First-principles data

CoCp2 adsorbed on bare α-quartz SiO2(0001), closed by siloxane bridges, intact molecule, surface coverage 0.70 nm^-2 by ωB97M-V//r²SCAN+rVV10 (remark: not checked against measurements) => adsorption energy (negative if bound) -0.50 eV